Calculated properties

We ran DFT (r2SCAN) on TiWTc₂ [Fm3̄m] and found that its volume per atom is 15 Å³ per atom.
We ran DFT (LDA) on Ni₃Pd₃Si₂P [P6̄2m] and found that its volume per atom is 12 Å³ per atom.